Computed values

DFT-r2SCAN gives a vacancy on the N sublattice (V_N) in beta-Si₃N₄ (nitrogen site having 3 silicon neighbours, mean distance 1.74 Å, excess of spin-up over spin-down worth 1 μB at charge 0 and 0 μB at charge -1, charge 0 relaxed to a metastable form) (remark: such energies were too low in their lab check) a vertical emission energy if radiative (electron capture at charge 0) of 1.54 eV, a vertical photoionization energy (electron release from charge -1) of 3.53 eV, a vertical emission energy if radiative (hole capture at charge -1) of 1.46 eV and a vertical photoionization energy (hole release from charge 0) of 3.45 eV.
DFT-HSE06 predicts that Y on Si's site in diamond cubic Si (Fd-3m) (net spin 1 μB at charge 0 and 0 μB at charge -1) (remark: such energies were too low in their lab check) has a vertical emission energy if radiative (electron capture at charge 0) of 0.48 eV, a vertical photoionization energy (electron release from charge -1) of 0.76 eV, a vertical emission energy if radiative (hole capture at charge -1) of 0.37 eV and a vertical photoionization energy (hole release from charge 0) of 0.65 eV.
DFT-r2SCAN predicts that the As–vacancy complex (As_Si–V_C) in 4H-SiC (No. 186) (hk pair with h on the Si sublattice and k on the C sublattice, net magnetic moment 1 μB when the charge is 0 and 0 μB when it is -1) (remark: such energies were too low in their lab check) has a vertical emission energy if radiative (electron capture at charge 0) of 0.07 eV, a vertical photoionization energy (electron release from charge -1) of 1.09 eV, a vertical emission energy if radiative (hole capture at charge -1) of 1.52 eV and a vertical photoionization energy (hole release from charge 0) of 2.54 eV.
DFT-HSE06 predicts that a Ga antisite on the N site (Ga_N) in GaN (total spin moment of 3 μB in the +1 charge state and 2 μB in the 0 charge state) (remark: such energies were too low in their lab check) has a vertical emission energy if radiative (electron capture at charge +1) of 0.48 eV, a vertical photoionization energy (electron release from charge 0) of 1.63 eV, a vertical emission energy if radiative (hole capture at charge 0) of 1.58 eV and a vertical photoionization energy (hole release from charge +1) of 2.73 eV.
DFT-HSE06 gives a Hg-on-Hf substitution (Hg_Hf) in monoclinic HfO₂ (No. 14) (total spin moment of 1 μB in the -1 charge state and 0 μB in the -2 charge state) (remark: the host also self-traps holes; such energies were too low in their lab check) a vertical emission energy if radiative (hole capture at charge -2) of 0.63 eV and a vertical photoionization energy (hole release from charge -1) of 2.40 eV.
HISS gives a Bi-on-Si substitution (Bi_Si) in low quartz (SiO₂) (total spin moment of 1 μB in the 0 charge state and 0 μB in the -1 charge state) (remark: such values missed their lab check) a vertical emission energy if radiative (electron capture at charge 0) of 3.60 eV, a vertical photoionization energy (electron release from charge -1) of 6.59 eV, a vertical emission energy if radiative (hole capture at charge -1) of 2.38 eV and a vertical photoionization energy (hole release from charge 0) of 5.37 eV.
DFT-HSE06 predicts that Zr on Al's site in wurtzite AlN (P63mc) (net spin 0 μB at charge +1 and 1 μB at charge 0) (remark: such energies were too low in their lab check) has a vertical emission energy if radiative (electron capture at charge +1) of 0.25 eV, a vertical photoionization energy (electron release from charge 0) of 1.82 eV, a vertical emission energy if radiative (hole capture at charge 0) of 3.78 eV and a vertical photoionization energy (hole release from charge +1) of 5.35 eV.
DD-r2SCAN gives a Tc-on-Si substitution (Tc_Si) in zinc-blende Si₀.₅Ge₀.₅ (No. 216) (alloy with ordered site occupancy, spin-only moment 2 μ_B at charge state +1, 1 μ_B at charge state 0) (remark: such values missed their lab check) a vertical emission energy if radiative (electron capture at charge +1) of 0.96 eV, a vertical photoionization energy (electron release from charge 0) of 1.09 eV and a vertical photoionization energy (hole release from charge +1) of 0.14 eV.
DFT-r2SCAN predicts that a vacancy on the O sublattice (V_O) in monoclinic Ga₂O₃ (oxygen site having 3 gallium neighbours, mean distance 1.87 Å, excess of spin-up over spin-down worth 1 μB at charge +1 and 0 μB at charge 0, charge +1 relaxed to a metastable form) (remark: one charge is never the lowest (negative U); the host also self-traps holes; such energies were too low in their lab check) has a vertical emission energy if radiative (hole capture at charge 0) of 0.07 eV and a vertical photoionization energy (hole release from charge +1) of 2.42 eV.
DFT-r2SCAN predicts that an O-on-P substitution (O_P) in GaP (total spin moment of 0 μB in the +1 charge state and 1 μB in the 0 charge state) (remark: this level is far from its measurements; such energies were too low in their lab check) has a vertical emission energy if radiative (electron capture at charge +1) of 0.52 eV, a vertical photoionization energy (electron release from charge 0) of 1.18 eV, a vertical emission energy if radiative (hole capture at charge 0) of 0.67 eV and a vertical photoionization energy (hole release from charge +1) of 1.33 eV.
HISS gives Si on Zr's site in monoclinic ZrO2 (P21/c) (net spin 1 μB at charge +1 and 0 μB at charge 0, in a metastable form at charge +1) (remark: such values missed their lab check) a vertical emission energy if radiative (electron capture at charge +1) of 3.33 eV.
DFT-HSE06 predicts that Bi on In's site in bixbyite In2O3 (Ia-3) (on the In site with 6 O neighbours at a mean 2.19 Å, net spin 0 μB at charge +2 and 1 μB at charge +1, in a metastable form at charge +2) (remark: the host also self-traps holes; such energies were too low in their lab check) has a vertical emission energy if radiative (hole capture at charge +1) of 0.73 eV.